DFT results

Crystal & Space group & System & Theory & Remark & Result \\
\hline
ScInN2 & P-6m2 & - & PBEsol & doubtful: the gap is so narrow that the bands may be inverted & reciprocal of the direction-averaged inverse hole effective mass 0.606 m0 \\
ScBi$_{2}$FeO$_{6}$ & R3 & -1% (0001) biaxial strain & PBEsol & not the ground state & lattice parameter along the a axis 5.584 angstrom; unit-cell edge length c 14.20 angstrom; volumetric mass density 7.989 g/cc; mean nearest-neighbour (NN) spacing 2.050 angstrom; shortest Fe–neighbor distance in the first coordination shell 1.945 angstrom; maximum distance from Fe to its first-shell neighbors 2.131 angstrom \\
ordered In$_{0.5}$Ga$_{0.5}$S$_{0.125}$Se$_{0.875}$ & P3m1 & -0.75% (0001) biaxial strain & r2SCAN+D3(BJ) & - & volume per atom 26.3 Å³ per atom \\
ordered ZnS$_{0.2}$Se$_{0.6}$Te$_{0.2}$ & Imm2 & +1.6% (001) biaxial strain & PBE & without LO-TO splitting & top zone-centre optical mode 269 1/cm \\